Within r²SCAN, ordered Rb0.8Na0.2H in #166 is found to have a lowest zone-center optical phonon frequency (negative if imaginary) of 33.58 cm⁻¹, a relative permittivity ε_r (electronic contribution, averaged over directions) of 2.727, a n_avg (long-wavelength limit, mean over directions) of 1.651 and a birefringence n_∥ − n_⊥ relative to the optic axis of 0.001.